First-principles data

InCu2ScO4 (C2/m) was studied in MACE-MPA-0+D3(BJ) (machine-learned potential), where its formation energy equals -1.9 eV per atom.
Within HSE06@PBE, the (110) surface of half-Heusler NbRuSb (F-43m) (8.7 Å film) is found to have a calculated smallest direct gap of 0.610 eV.
Ti2IrNiGe2 (Pmn21) was studied in PET-OMat-S (machine-learned potential) (remark: without LO-TO splitting), where its highest zone-center phonon equals 295 cm⁻¹.
A neutral vacancy on the In sublattice (VIn) (4-fold site) in In2CS (R3m) (simulation box of 28 atoms) was studied in PBE+D4 (remark: doubtful: the moment doesn't fit the electron count, so bands are partly filled on this k-mesh), where its net spin moment of the cell equals 1.222 μB and its largest spin moment on one atom equals 0.452 μB.
Within PBEsol, Ga6VNb (C2/m) is found to have a density of states within about 0.4 eV of the Fermi level of 0.287 states/eV per atom.
A neutral Ti vacancy (site 2 of 2) in ZrTi3Si8 (Amm2) (36-atom cell, from the pure elements) was studied in AM05 (remark: doubtful: it includes the strain energy of another functional's geometry), where its formation energy equals 3.3 eV.
Within optB88-vdW, a sheet of Ti2CO2 (I-4m2) (1 layer) is found to have an electron effective mass of 0.48 electron masses.
A Ge-for-As substitution (GeAs) in Ga3AsSb2 (P3m1) (1 out of 4) was studied in PBE, where its density of states within about 0.4 eV of the Fermi level equals 0.151 states/eV per atom.
A 2D slab of AsSbCl3I3 (P3) (2 monolayers) was studied in HSE06, where its calculated band gap equals 3.4 eV.
Within PBE, ordered Ge0.5Si0.5O2 (F222) is found to have an electron effective mass of 0.39 electron masses.
Within HSE06@PBE, the (11-20) surface of CaMg2Bi2 (P-3m1) (9.5 Å film) is found to have an ionization energy of 4.3 eV.
When Al2O3 (α (corundum), R-3c) is measured, the band gap is 9.0 eV (approximate value). Al2O3 (P3121) was studied in HSE06@PBE, where its calculated smallest direct gap equals 5.380 eV.